Simulation summary

gas-phase ligand-exchange reaction Ni(acac)2 + SiCl4 → Ni(acac)Cl + SiCl3OC(CH3)(CHC(CH3)(O)), acac: acetylacetonate | ωB97X-D3(BJ) | length of the reacting Si–Cl bond in the second reactant 2.02 Å | Mayer bond order in reactant 2 of the Si–Cl bond involved in the reaction 1.25 | Si Hirshfeld charge (reactant 2) 0.34 e
loss of one H atom from adsorbed HCOOH to the Mo(110) surface, leaving HCOO* and H*, at an iodine precoverage of 5.3 atoms per nm², 1.12 nm² cell | harmonic transition-state theory on RPBE//rev-vdW-DF2 (remark: the layer rearranges into a higher form than its reference, and a lower one may exist; any barrier to entering the layer is left out) | log10 of the reactive sticking probability at 300 °C, assuming no blocking by the layer -9.4
one Au adatom at the triangular-microfaceted B step of the Ti(0001) surface | transition-state theory on RPBE with PBEsol's prefactor (remark: the same calculation in r2SCAN+rVV10 missed its lab check on barriers; only a scale, as the barrier is under 3 kT) | terrace diffusion hop rate per path at 100 °C 7.8e+10 s⁻¹ | terrace diffusion hop rate per path at 250 °C 1.8e+11 s⁻¹ | terrace diffusion hop rate per path at 400 °C 2.9e+11 s⁻¹
wurtzite-phase Al0.67Sc0.33N(0001) layer between two platinum (111) contacts held at the same potential, 8 cation planes thick, ordered alloy with zigzag chains of the rarer cation, fcc Pt strained to fit the film, abrupt single-domain model, with Sc in place of all the outermost cations at its top interface, polarized toward the top interface | PBEsol on r2SCAN+rVV10 geometries (remark: not checked against measurements; a band edge may be pinned at the Fermi level) | n-type Schottky barrier shift at the top interface with respect to the stoichiometric case 0.77 eV
(NH2 + H)/AlN(10-10) (one Al-NH2 bond per top Al, one N-H bond per top N), C atom (in C5H5Mg; bonded to H, 2 C and Mg; one of 3 alike) of the adsorbed product of the step N-H* + MgCp2 → N-Mg(C5H5)* + CpH, coverage 1.08 per nm² | r2SCAN ΔSCF on r2SCAN+rVV10 geometries (remark: not checked against measurements; the product may have lower forms) | C 1s BE shift from Cp2Mg vapor (reference atom: C bonded to H, 2 C and Mg) -1.46 eV | initial-state contribution to the C 1s core-level shift relative to C bonded to H, 2 C and Mg in gaseous MgCp2 -0.43 eV | final-state part of the C 1s XPS binding-energy shift relative to C bonded to H, 2 C and Mg in isolated MgCp2 -1.03 eV
wurtzite-phase Zn0.67Mg0.33O(0001) layer between two tantalum (110) contacts held at the same potential, 8 cation planes thick, ordered alloy with zigzag chains of the rarer cation, bcc Ta strained to fit the film, single domain | LDA on r2SCAN+rVV10 geometries (remark: the same calculation in HSE06 missed its lab check; an interface reacted; carriers spilled into the film in r2SCAN+rVV10, so barriers and fields reflect a pinned band edge, not the interface) | n-type Schottky barrier with polarisation pointing away from the interface -0.47 eV | electron Schottky barrier height with polarization pointing toward the interface -0.43 eV | hole injection barrier at the electrode from which the polarization points away 2.14 eV | p-type SBH (polarization into the interface) 2.10 eV
cubic ordered In0.25Al0.75P (space group P-43m), substitutional lead on the aluminum site (PbAl), an ordered alloy | DD-RSH-CAM (remark: this method missed its lab check) | highest stable defect charge state 1 e | lowest stable charge state -1 e
elementary step O3* → O2* + O* on O-covered Ir(211) with 9.1 preadsorbed O atoms per nm², 1.09 nm² cell | optB88-vdW//rev-vdW-DF2 (remark: not checked against measurements; the layer rearranges into a higher form than its reference, and a lower one may exist; an adsorbed state may be short-lived; it may split as it lands; the layer has a lower arrangement that the search missed; the search may have missed a lower arrangement of the layer) | reaction energy for separately adsorbed reactants and products -2.42 eV